{"formula": "RuRh2", "sg": "P-3m1", "xc": "DFT-PBEsol", "cell volume per atom [Å^3/atom]": 13.5}